Computed values

compound & symmetry & system & method & remark & result \\
\hline
Br-for-H exchanged 4H-SiC(0001) (9.2 per nm²) starting from one H on every top Si & - & removal of one surface atom as CBr4(g), 0.98 nm² cell & HSE06//r2SCAN+rVV10 & not checked against measurements; a rebuilt layer, which a real surface needn't reach; an upper bound; on the hexagonally stacked one of this polytype's two terraces & E_rem, lowest value among the sites found, any ligands sourced from the surface 8.91 eV \\
wurtzite AlN & #186 & Ca–B complex (Ca_Al–B_Al), charge 0, Cs symmetry, local vibrational mode: the 2nd highest of 2 & HSE06 at r2SCAN's lattice & may lie within the host's longitudinal optical band & harmonic frequency 960 cm-1 \\
In-Ga-O in the amorphous phase (In:Ga at. ratio 3:1) & - & In atom (neighbours O at 2.11, 2.13, 2.20, 2.30 and 2.38 Å; H at 1.81 Å; nearest metal In at 3.22 Å; 1.81 Å from the defect) at an O vacancy holding two H (charge 0; as two H on metals; the missing O was bonded to 4 In; nearest metals In at 2.2 Å, In at 2.2 Å, In at 2.2 Å, In at 2.4 Å and In at 3.7 Å) & LAK on r2SCAN geometries & such values missed their lab check, which had only other elements; a learned potential made the glass & indium-115 quadrupolar coupling C_Q -241 MHz; electric-field-gradient (EFG) asymmetry η 0.15 \\
SiH2I2 on CoSi2(111) with Si termination and an Cl precoverage of 9.0 per nm² & - & 1.12 nm² cell & RPBE//rev-vdW-DF2 & the same calculation in rev-vdW-DF2 missed its lab check on clean surfaces; the surface itself rearranges; may include a further rebuilding of the surface & adsorption energy (negative values indicate binding) 0.19 eV; ΔΔE_ads vs. clean surface (positive = weaker binding) -0.05 eV \\
polar orthorhombic HfO2 & #29 & F–C complex (F_O–C_O), charge +1, at a 3-fold site of O, C1 symmetry, local vibrational mode: the only one, an asymmetric Hf-C-Hf stretch & HSE06 at r2SCAN's lattice & its lab check passed, but had no case like this; the structure may be metastable in r2SCAN; may lie within the host's longitudinal optical band & harmonic vibrational frequency (96-site supercell, single k-point) 842 cm-1 \\
the reactant complex of the gas-phase ligand exchange WCl5 + Ga(CH3)3 → W(CH3)Cl4 + Ga(CH3)2Cl & - & doublet & ωB97M-V//ωB97X-D3(BJ) & not checked against measurements; strong spin-orbit coupling is left out & enthalpy minus the summed enthalpies of the isolated reactants, all at 298 K -24.7 kJ mol⁻¹ \\
the reaction HCl* → Cl* + H* on Si-terminated TaSi2(10-12) precovered with 5.9 Si per nm² & - & 1.53 nm² cell & rev-vdW-DF2 & this method missed its lab check on clean surfaces' barriers; the search may have missed a lower arrangement of the layer & forward activation barrier from the adsorbed reactant 0.09 eV; reverse activation barrier from the separately adsorbed products 1.29 eV; apparent activation barrier, referenced to the gas-phase reactant -0.19 eV; difference in gas-referenced transition-state energy between the covered and clean surfaces (covered − clean) -0.04 eV \\
first transition state for Zn–S bond cleavage in Zn(OH)(H2O)2-SH (ZnS cluster model) by HF in water & - & 3 further explicit waters, etchant at 1 mol/L, a path on which the metal first binds the new group; at this point: Zn-F forms & ωB97M-V/SMD//B3LYP-D4 & - & WBI of the Zn–S bond to the leaving group 0.32; IAO charge on the central Zn atom 1.49 e; leaving S atom charge (IAO) -0.86 e; Zn-F WBO (bond being formed) 0.06 \\